We ran rev-vdW-DF2 on the elementary step SiH$_{2}$Cl$_{2}$* + * → SiHCl$_{2}$* + H* on CoSi$_{2}$(111) with Si termination (remark: the saddle is mainly another motion than the bond's breaking) and found that its d$_{TS}$(Si-H), breaking bond is 1.52 angstrom, its imaginary frequency of the transition state (magnitude, rigid slab) is 45 cm^-1, its Bader charge on the adsorbate in the transition state (net) is -0.02 e and its ZPE correction to the forward barrier is -0.04 eV. When the surface step Si$_{2}$H$_{6}$* + F* ⟶ SiH$_{3}$SiH$_{2}$* + HF* on Mo$_{3}$Si(110) terminated by Si is calculated with rev-vdW-DF2, the d$_{TS}$(Si-H), breaking bond is 2.03 angstrom, the H-F separation at the saddle point for the nascent bond is 1.29 angstrom, the imaginary frequency of the transition state (magnitude, rigid slab) is 1123 cm^-1, the Bader charge on the adsorbate in the transition state (net) is -0.71 e and the ZPE correction to the forward barrier is -0.08 eV. We ran rev-vdW-DF2 on the surface reaction SiH$_{2}$Br(ads) → SiHBr(ads) + H(ads) on C49-TiSi$_{2}$(021) with Si termination (lattice parameters a < c < b) (remark: the barrier may be too low, as DFT didn't follow the whole path) and found that its d$_{TS}$(Si-H), breaking bond is 2.21 angstrom, its imaginary frequency of the transition state (magnitude, rigid slab) is 310 cm^-1, its Bader charge on the adsorbate in the transition state (net) is -0.71 e and its ZPE correction to the forward barrier is -0.08 eV. We ran rev-vdW-DF2 on the reaction SiH4* + Cl* → SiH3* + HCl* on Mo/Si-terminated tetragonal MoSi2(110) and found that its d$_{TS}$(Si-H), breaking bond is 2.38 angstrom, its H-Cl separation at the saddle point for the nascent bond is 1.34 angstrom, its imaginary frequency of the transition state (magnitude, rigid slab) is 80 cm^-1, its Bader charge on the adsorbate in the transition state (net) is -0.35 e and its ZPE correction to the forward barrier is 0.02 eV.